Calculated properties

crystal, system, functional, Bader charge of Hf (ground state) [e], change in the Bader charge of Hf (from the perfect crystal) [e]
baddeleyite-type hafnium dioxide, "N_O-Sn_Hf associate, charge +1, on the O site with 3 Hf at 2.04 to 2.14 Å, atom: Hf with 6 O at 2.04 to 2.26 Å and 1 N at 2.20 Å, 2.2 Å from the defect", r²SCAN, 2.62, -0.03